First-principles data

4H-SiC, Al_Si-O_i pair, 4H polytype, charge +1, Cs symmetry, local vibrational mode: the 3rd highest of 4, mainly a stretch of Si-O, in a phonon gap
functional: r2SCAN
inclination to the c axis of the motion of the oxygen atom in the defect: 19 deg